Calculated properties

compound	symmetry	functional	E$_f$ [eV/atom]
tetragonal Be$_3$ZnO$_4$	I$\bar{4}$2m	SevenNet-0 (machine-learned potential)	-2.39
rhombohedral La$_2$CaSnO$_6$	R$\bar{3}$	DFT (PBEsol)	-2.94
orthorhombic RbKPdBr$_4$	Pmmm	PET-MAD-S 1.6 (machine-learned potential)	-1.47
tetragonal ZnPbP$_2$	I$\bar{4}$2d	DFT (r2SCAN)	-0.08
tetragonal YGaO$_2$S	P4mm	DFT (PBEsol)	-2.40
SrCaRu2P2	Imma	PET-OMat-S (machine-learned potential)	-0.85
hexagonal TaC$_2$	P6/mmm	rev-vdW-DF2	1.31
MgHf2Au3	P4/mmm	SevenNet-l3i5 (machine-learned potential)	-0.53